Calculated properties

r2SCAN meta-GGA predicts that a Zn atom (bonded to 5 O; 2.62 Å from the defect) at interstitial H (charge +1; as a hydroxyl; nearest metals Ga at 2.3 Å, In at 2.5 Å, Ga at 2.5 Å, Zn at 2.6 Å and Ga at 2.7 Å) in amorphous phase of InGaZnO₄ (270 K/ps quench) (remark: not checked against measurements; a learned potential made the glass; without the cell's charged background, about 0.2 eV higher per unit of positive charge; with the core hole its sign may differ) has a Zn 1s BE shift (initial state only) vs. mean Zn BE of the defect-free film of 0.22 eV and an initial-state chemical shift of the Zn 1s XPS binding energy from the same atom's defect-free value of 0.39 eV.